Simulation summary

Compound	Space group	Case	Theory	Atomic magnetic moment of cobalt [μ_B]
platinum	No. 225	Co impurity on the (111) surface, unreconstructed stepped (332) surface, 12.8 Å wide terraces, close-packed B steps with triangular microfacets, one step-edge Pt replaced by Co every 8.3 Å along the edge	LDA on rescaled PBEsol geometries	2.0